{"compound": "O", "space_group": "P42/mnm, #136", "method": "rMGGAC", "net magnetic moment μ [Bohr magnetons per atom]": 1.00}
{"compound": "iron aluminum hydride FeAlH6", "space_group": "R-3, #148", "method": "HSE06", "maximum local spin moment [Bohr magnetons]": 0.941}
{"compound": "molybdenum nitride Mo2N", "space_group": "R-3m, #166", "method": "M11-L", "average DOS within approximately ±0.2 eV of the Fermi level [states/eV per atom]": 0.528, "mean magnitude of the group velocity on the Fermi surface [10⁵ m/s]": 3.517}
{"compound": "Ge2MgS2Te", "space_group": "P3m1, #156", "method": "HSEsol+SOC", "computed VBM–CBM gap [eV]": 0.62}
{"compound": "Cd2Si2AsN3", "space_group": "C2, #5", "method": "HISS", "me* [m₀]": 0.23}
{"compound": "SrPtSeO6", "space_group": "P312", "method": "PBE0", "computed Eg^dir [eV]": 4.820}
{"compound": "ordered Mg0.5Cd0.5SnP2", "space_group": "I-4, #82", "method": "optB88-vdW", "average volume per atom [Å3/atom]": 26.3}
{"compound": "ordered Ga0.5Al0.5BN2", "space_group": "Cm, #8", "system": "ε_biax = -1.6% in the (100) plane", "method": "TM", "remark": "doubtful: the cell isn't fully relaxed", "average volume per atom [Å3/atom]": 8.1}